{"compound": "Ga2NP", "space_group": "Cm", "system": "(010) surface, t_film = 7.0 Å", "method": "r²SCAN+rVV10", "electron affinity [eV]": 4.11}
{"compound": "Mg2Zn3STe4", "space_group": "R3m", "system": "(11-20) surface, t_film = 8.6 Å", "method": "LDA", "electron affinity [eV]": 3.36}
{"compound": "HgHI", "space_group": "P1", "system": "sheet, 1 layer", "method": "rMGGAC", "electron affinity [eV]": 3.84}
{"compound": "VMoTaO6", "space_group": "P-421m", "system": "(101) surface, t_film = 8.3 Å", "method": "HSE06", "electron affinity [eV]": 4.35}